First-principles data

crystal  system  functional  result
non-polar orthorhombic (Pbcn) HfO2 with Sr on 6.25% of the cation sites and Ta on 12.5% of the cation sites  stress-free, one quasi-random Hf26Ta4Sr2O64 cell  r2SCAN+rVV10  average Bader charge of Ta 3.04 e; average Bader charge of Hf 2.73 e; average Bader charge of Sr 1.61 e; average Bader charge of O -1.35 e
Ba-Ta co-doped Pbcn Hf<sub>0.5</sub>Zr<sub>0.5</sub>O<sub>2</sub> (3.12 cat.% Ba, 6.25 cat.% Ta)  0 GPa, Zr<sub>15</sub>Hf<sub>14</sub>Ta<sub>2</sub>BaO<sub>64</sub> quasirandom supercell, single configuration  r2SCAN+rVV10  average Bader charge of Ta 3.05 e; average Bader charge of Hf 2.73 e; average Bader charge of Zr 2.70 e; average Bader charge of Ba 1.56 e; average Bader charge of O -1.35 e